Simulation summary

PBEsol on HSE06 geometries run on Ge, W_Ge center, at the measured lattice, charge -1, spin 1/2, about D2d symmetry, nucleus: Ge with 4 Ge at 2.45 Å, 4.01 Å from the atom with the most spin, mean of 4 alike (remark: the isotropic part lacks core polarization) finished: a_iso(⁷³Ge) = -20.9 MHz, ⁷³Ge anisotropic hf coupling A_aniso (A∥ = A_iso + 2A_aniso) = -0.99 MHz
r2SCAN on HSE06 geometries run on zinc-blende SiGe in F-43m, Ag on Si's site, an ordered alloy, charge -2, spin 1/2, about C1 symmetry, nucleus: Ge with 4 Si at 2.40 to 2.41 Å, 3.89 Å from the atom with the most spin (remark: the isotropic part lacks core polarization) finished: a_iso(⁷³Ge) = -14.1 MHz, ⁷³Ge anisotropic hf coupling A_aniso (A∥ = A_iso + 2A_aniso) = -1.82 MHz